According to RPBE on rescaled r2SCAN geometries, interstitial H in Ta (P42/mnm) (another low site, H next to 4 Ta, 1.87 Å from the nearest ideal Ta site) (remark: not checked against measurements) has an E − E_ref (no ZPE, ref. = most stable site in r2SCAN, with H adjacent to 4 Ta) of 0.12 eV.

According to r2SCAN+rVV10 on rescaled r2SCAN geometries, interstitial H in CoSi2 (Fm-3m) (another low site, H next to 2 Si and 2 Co, 1.33 Å from the nearest ideal Si site) (remark: not checked against measurements) has an E − E_ref (no ZPE, ref. = most stable site in r2SCAN, with H adjacent to 1 Co) of 0.18 eV.

According to r2SCAN+rVV10 on rescaled r2SCAN geometries, a C interstitial (Cᵢ) in MoP (P-6m2) (another low-energy configuration, C with 1 P and 3 Mo neighbors and 0.95 Å from the closest P site of the perfect crystal, host P pushed off-site) (remark: not checked against measurements) has an energy above the r2SCAN ground-state configuration (C coordinated by 3 Mo and 6 P, ZPE not included) of 0.10 eV.

At the RPBE on rescaled r2SCAN geometries level, a He interstitial (Heᵢ) in Pd (Fm-3m) (a further low-energy defect structure, 4 Pd adjacent to the He atom, which lies 1.61 Å from the closest ideal Pd site) (remark: not checked against measurements; run without spin, though r2SCAN would give the crystal moments) shows an E − E_ref (no ZPE, ref. = most stable site in r2SCAN, with He adjacent to 6 Pd) of 0.12 eV.

At the PBEsol on rescaled r2SCAN geometries level, a He interstitial (Heᵢ) in W (Pm-3n) (a further low-energy defect structure, 4 W adjacent to the He atom, which lies 1.61 Å from the closest ideal W site) (remark: not checked against measurements) shows an E − E_ref (no ZPE, ref. = most stable site in r2SCAN, with He adjacent to 4 W) of 0.10 eV.